Computed values

Compound	Space group	Method	Cell volume per atom [Å³/atom]
Sr$_{2}$Pd	#62	r2SCAN+rVV10	32.0